Simulation summary

Formula	Space group	Theory	Volume [Å³/atom]
NbRuAl	P-6m2	PET-OMAD-S (machine-learned potential)	15.2